DFT results

crystal & case & method & remark & isotropic component of the boron-11 hyperfine interaction [MHz] & A_dip(¹¹B) (A∥ = A_iso + 2A_dip) [MHz] \\
\hline
cubic BN & nearest-neighbor V_B–H_i pair, charge -1, spin 1/2, about Cs symmetry, nucleus: B with 4 N at 1.52 to 1.58 Å, 1.52 Å from the atom with the most spin & r²SCAN on HSE06 geometries & in a test radical the isotropic part was over 25% off the all-electron value & -20.7 & 2.27 \\